Computed values

GeO₈Ti₃ (space group C222, no. 21), holes by r2SCAN with spin–orbit coupling => S at carrier concentration 1e+18 cm⁻³ and T = 300 K 713 μV/K, S at carrier concentration 1e+19 cm⁻³ and T = 300 K 515 μV/K, S at carrier concentration 1e+20 cm⁻³ and T = 300 K 318 μV/K, S at carrier concentration 1e+21 cm⁻³ and T = 300 K 140 μV/K
LiNbO2 (space group P63/mmc), at 300 K by r2SCAN => 50% quantile of the κ_L-weighted phonon frequency distribution 184 1/cm, 90% quantile of the κ_L-weighted phonon frequency distribution 307 1/cm
LiHSeO3 (space group P212121) by r2SCAN (remark: signs depend on the cell's orientation) => r63 (electronic contribution) -0.21 pm/V, r41 (electronic contribution) -0.19 pm/V, r52 (electronic contribution) -0.21 pm/V
Ba4FeTi2O10 (space group Cmce) by r2SCAN+U and HSE06 => ε(0) 25.6
LiNSr (space group P4₂/mmc, no. 131) by HSE06 with spin–orbit coupling => intrinsic carrier concentration n_i at T = 600 K 7.1e+14 cm^-3, intrinsic carrier concentration n_i at T = 900 K 5.7e+16 cm^-3
CuFe₂O₁₄P₄ (space group P2₁/c, no. 14) by r2SCAN+U => convex hull distance ΔE_hull 0.0 meV per atom, density 3.24 g cm⁻³
InTaO4 (space group Pnc2) by r2SCAN => vibrational Helmholtz free energy at 50 K 67 meV per atom, vibrational Helmholtz free energy at 100 K 66 meV per atom, vibrational Helmholtz free energy at 200 K 57 meV per atom, vibrational Helmholtz free energy at 298 K 40 meV per atom, vibrational Helmholtz free energy at 600 K -46 meV per atom, vibrational Helmholtz free energy at 1000 K -215 meV per atom
Hf2ZrPd4Sb4 (space group I-42m), electrons by r2SCAN with spin–orbit coupling (remark: The undoped crystal's own electrons and holes change the coefficient by 10 μV/K or more up to 10¹⁹ per cm³ at 900 K, and the second set's often at heavier doping and lower temperature too. Those values hang on the gap, and on giving electrons and holes the same relaxation time. HSE06 gives these bands a gap of 0.93 eV) => maximum PF/τ at 300 K with a Seebeck coefficient of at least 100 μV/K in magnitude 18 ×10¹⁰ W/(m K² s)
CaPtGa2 (space group Cmcm) by r2SCAN => √⟨u²⟩ per Cartesian component for Ca at 0 K 0.052 Å, √⟨u²⟩ per Cartesian component for Pt at 0 K 0.033 Å, √⟨u²⟩ per Cartesian component for Ga at 0 K 0.045 Å
CuF₆MgRh (space group P4₂nm, no. 102) by r2SCAN => √⟨u²⟩ per Cartesian component for Cu at 298 K 0.105 Å, √⟨u²⟩ per Cartesian component for Mg at 298 K 0.089 Å, √⟨u²⟩ per Cartesian component for Rh at 298 K 0.076 Å, √⟨u²⟩ per Cartesian component for F at 298 K 0.113 Å
CoCuF₇ (space group Imma, no. 74) by r2SCAN+U => √⟨u²⟩ per Cartesian component for Cu at 298 K 0.096 Å, √⟨u²⟩ per Cartesian component for Co at 298 K 0.102 Å, √⟨u²⟩ per Cartesian component for F at 298 K 0.137 Å
SrPdF6 (space group R-3) by r2SCAN => electronic part of the relative permittivity (ε_el) 2.53, ε_0 − ε_∞ 2.91, refractive index 1.59, linear birefringence 0.023, below-gap reflectance 0.052, high-frequency polarizability α_∞ 9.79 Å³ per formula unit